| Formula | System | Theory | Remark | Stiffened longitudinal acoustic velocity along c [km/s] |
|---|---|---|---|---|
| wurtzite Al0.67Sc0.33N alloyed with Zn and Hf at 2.08% and 2.08% of the cation sites, respectively | cell and ions relaxed to zero stress, single Al30Sc16HfZnN48 SQS cell | HSE | - | 8.43 |
| wurtzite AlN alloyed with Mg and Si at 16.7% and 16.7% of the cation sites, respectively | (0001) thin film under -2% biaxial strain, one quasirandom Al32Mg8Si8N48 supercell | r2SCAN+rVV10 | not checked against measurements | 11.20 |
| Gd-doped wurtzite GaN with Gd on 50% of cation sites | cell and ions relaxed to zero stress, single Ga24Gd24N48 SQS cell | LDA | not checked against measurements | 5.26 |
| Gd-doped wurtzite GaN with Gd on 33.3% of cation sites | (0001) thin film under +1% biaxial strain, one quasirandom Ga32Gd16N48 supercell | r2SCAN+rVV10 | not checked against measurements | 5.88 |
| Gd-doped wurtzite GaN with Gd on 16.7% of cation sites | (0001) thin film under 0% biaxial strain, one quasirandom Ga40Gd8N48 supercell | r²SCAN | not checked against measurements | 6.73 |
| wurtzite-type Al0.67Sc0.33N doped with zinc on 2.08% of the cation sites and oxygen on 2.08% of the anion sites | cell and ions relaxed to zero stress, single Al31Sc16ZnN47O SQS cell | HSE | - | 8.66 |
| Sc-doped wurtzite AlN with Sc on 16.7% of cation sites | (0001) thin film under -3% biaxial strain, one quasirandom Al40Sc8N48 supercell | LDA | not checked against measurements | 10.38 |
| wurtzite Al0.67Sc0.33N with Mg on 8.33% of the cation sites and O on 8.33% of the anion sites | stress-free, one quasi-random Al28Sc16Mg4N44O4 cell | HSE | - | 8.55 |